DFT results

| Crystal | Symmetry | System | Theory | Remark | Energy of formation [eV] |
|---|---|---|---|---|---|
| InRuZr6 | R-3 | V(In)⁰ defect, 32-atom cell, from the pure elements | HSE06 | doubtful: it includes the strain energy of another functional's geometry | 3.65 |
| Li4NpO5 | I4/m | neutral O vacancy (next to 4 Li and 2 Np), 30-atom cell, from the pure elements | HSE06 | doubtful: it includes the strain energy of another functional's geometry | 4.94 |
| Ag2Au | I4/mmm | V(Ag)⁰ defect, 27-atom cell, Au-rich | PBEsol | - | 0.76 |
| Mo4W3 | I4/mmm | V(W)⁰ defect (next to 4 Mo and 4 W), 35-atom cell, W-rich | PBEsol | - | 3.29 |
| Co4VZr | F-43m | Co(V)⁰ defect, 24-atom cell, from the pure elements | PET-OMat-S (machine-learned potential) | - | 0.21 |
| Mg3ZnGa4 | P-1 | neutral Ga-on-Mg antisite (12-fold site), 32-atom cell, from the pure elements | vdW-DF2 | doubtful: it includes the strain energy of another functional's geometry | 0.21 |
| WNbTa2S8 | Pmm2 | V(Ta)⁰ defect (site 2 of 2), 24-atom cell, from the pure elements | HSE06+D3(BJ) | doubtful: it includes the strain energy of another functional's geometry | 6.66 |
| Ag3LiI4 | I-42m | Li(Ag)⁰ defect (site 1 of 2), 32-atom cell, from the pure elements | PBEsol | - | -2.04 |
| Ge3Sb2Se2Te4 | Cm | V(Ge)⁰ defect (site 1 of 3), 33-atom cell, from the pure elements | PET-OMat-S (machine-learned potential) | doubtful: it includes the strain energy of another functional's geometry | 0.37 |
| GeSi5 | P63mc | neutral Ge vacancy, 48-atom cell, Ge-rich | PET-OMat-S (machine-learned potential) | doubtful: the cells may differ in a second way, such as a distortion that only some of them made, so their differences needn't come from the stated change | 3.35 |
| Cu2CaP2 | I4/mmm | V(Ca)⁰ defect, 25-atom cell, from the pure elements | LDA | doubtful: it includes the strain energy of another functional's geometry | 2.65 |
| Sc2PbZrO6 | Pmn21 | neutral Zr vacancy, 40-atom cell, from the pure elements | SevenNet-l3i5 (machine-learned potential) | - | 9.97 |
| RaGa2SiSe6 | P1 | neutral Se vacancy (site 5 of 6), 30-atom cell, from the pure elements | PBEsol | - | 1.80 |
| RuTiO3 | R-3 | B(i)⁰ defect, 40-atom cell, from the pure elements | SevenNet-0 (machine-learned potential) | - | 0.03 |
| Sn5Ge11 | P1 | neutral Ge vacancy (site 11 of 11), 48-atom cell, Ge-rich | r2SCAN | - | 1.18 |
| Pb2CaSrTe4 | P2/m | Cu(i)⁰ defect, 32-atom cell, from the pure elements | PBEsol | - | 1.63 |
| Ga3Y4Mg | P4/mmm | V(Ga)⁰ defect (site 2 of 3), 32-atom cell, from the pure elements | PBEsol | - | 2.61 |
| KAcSeTe | R3m | neutral Te vacancy, 28-atom cell, from the pure elements | SCAN+rVV10 | doubtful: it includes the strain energy of another functional's geometry | 4.36 |
| hexagonal cesium cadmium bromide | - | Cd(i)⁰ defect, 30-atom cell, from the pure elements | HSE06 | doubtful: it includes the strain energy of another functional's geometry | 1.71 |
| Al3RhMg3Si2 | P31m | Mg(Al)⁰ defect, 54-atom cell, from the pure elements | LDA | doubtful: it includes the strain energy of another functional's geometry | 0.48 |
| CaMg2Au2 | P4/mmm | neutral Ca-on-Au antisite, 30-atom cell, from the pure elements | HSE06 | doubtful: it includes the strain energy of another functional's geometry | 2.08 |
| Cu2MoTe4 | I-4 | neutral Cu vacancy, 35-atom cell, from the pure elements | rVV10 | doubtful | 0.75 |
| Zn6CdSe7 | R3m | V(Zn)⁰ defect (site 3 of 6), 42-atom cell, from the pure elements | LDA | doubtful: it includes the strain energy of another functional's geometry | 3.31 |
| ZnCd3STe3 | Amm2 | V(Te)⁰ defect (next to 3 Cd and 1 Zn), 32-atom cell, from the pure elements | BLYP | doubtful: it includes the strain energy of another functional's geometry | 1.05 |